DFT results

formula & space group & functional & remark & formation energy per atom [eV atom⁻¹] & experiment \\
\hline
rhombohedral TiSTe & R$\bar{3}$m & rev-vdW-DF2 & doubtful: it includes the strain energy of another functional's geometry & -1.1 & - \\
trigonal CaScNi$_{2}$As$_{2}$ & P$\bar{3}$m1 & r²SCAN & - & -1.0 & - \\
monoclinic ordered BeSn$_{0.5}$Ge$_{0.5}$PAs & C2 & TPSS & doubtful: it includes the strain energy of another functional's geometry & -0.2 & - \\
monoclinic La$_{2}$Ag$_{3}$Al & Cm & r2SCAN+SOC & - & -0.4 & - \\
trigonal ordered Cd$_{0.75}$Zn$_{0.25}$S$_{0.75}$Te$_{0.25}$ & P3m1 & r2SCAN+D4 & - & -0.7 & - \\
rhombohedral Ba$_{2}$BiSbO$_{6}$ & - & r2SCAN+D3(BJ)-ATM & - & -2.3 & - \\
tetragonal Hf$_{4}$RhIn & P4/mmm & r²SCAN & - & -0.4 & - \\
orthorhombic TiAuZnGa & Pmmm & PBEsol & - & -0.4 & - \\
tetragonal La$_{2}$Ru$_{4}$ZnGe$_{3}$ & P$\bar{4}$m2 & TPSS & doubtful: it includes the strain energy of another functional's geometry & -0.5 & - \\
tetragonal SrNiGeN & P4/nmm & LDA & doubtful: it includes the strain energy of another functional's geometry & -0.7 & - \\
hexagonal ordered Nb$_{2}$In$_{0.5}$Al$_{0.5}$C & P$\bar{6}$m2 & BEEF-vdW & - & -0.5 & - \\
tetragonal MgTi$_{2}$Mo & P4/mmm & HSE06 & - & 0.0 & - \\
tetragonal BeCuSn$_{2}$As$_{4}$ & I$\bar{4}$2m & r²SCAN & - & -0.1 & - \\
Al2CO & R-3m & vdW-DF & - & -1.4 & - \\
Zr2AuCd & P4mm & PBEsol & - & -0.3 & - \\
orthorhombic Sc$_{4}$Nb$_{3}$Se & Cmmm & HSE06 & - & 0.2 & - \\
hexagonal ZrNbAl & P6$_{3}$/mmc & r²SCAN & - & -0.4 & - \\
K2RbScI6 & R3 & optPBE-vdW & doubtful: it includes the strain energy of another functional's geometry & -1.7 & - \\
trigonal Ga$_{2}$AlN$_{2}$Sb & P3m1 & OFR2 & - & -0.5 & - \\
rhombohedral In$_{6}$GaP$_{4}$As$_{3}$ & R3m & r2SCAN+rVV10 & - & -0.4 & - \\
NiSn & Cmcm & HSE06 & - & -0.2 & NiSn (phase not stated): formation enthalpy -62.7 kJ/mol (298 K) \\
cubic Mo$_{7}$Ge & Pm$\bar{3}$ & rVV10 & - & 0.1 & - \\
monoclinic ordered Bi$_{2}$PSe$_{1.5}$S$_{0.5}$ & Cm & r²SCAN & - & -0.2 & - \\
monoclinic ordered Zn$_{0.75}$Cd$_{0.25}$Se$_{0.25}$S$_{0.5}$Te$_{0.25}$ & Cm & PBEsol & - & -0.6 & - \\
tetragonal LaNiZnGa$_{2}$ & I$\bar{4}$m2 & optB88-vdW & doubtful: it includes the strain energy of another functional's geometry & -0.5 & - \\
SrOBr & C2/m & MACE-MPA-0+D3(BJ) (machine-learned potential) & - & -2.3 & - \\
MgIn2HfO6 & R3 & SevenNet-l3i5 (machine-learned potential) & - & -2.4 & - \\
cubic HfAuGa & F$\bar{4}$3m & r2SCAN-L & - & -0.5 & - \\
orthorhombic PtCoGeSi & Pmn2$_{1}$ & r²SCAN & - & -0.4 & - \\
rhombohedral ordered Cd$_{0.5}$Hg$_{0.5}$S$_{0.5}$Se$_{0.5}$ & R3m & mBEEF & doubtful: it includes the strain energy of another functional's geometry & -0.4 & - \\
Mg6LaZr & P4/mmm & BLYP & - & 0.0 & - \\
ZrNb2C2 & Immm & PBEsol & - & -0.7 & - \\